RPBE-D3//r2SCAN+rVV10 gives CH4 on the silanol-free α-quartz SiO2(0001) surface terminated by Si–O–Si bridges (intact molecule, surface coverage 0.70 nm^-2) (remark: not checked against measurements) an electronic adsorption energy ΔE_ads, exothermic negative of -0.15 eV.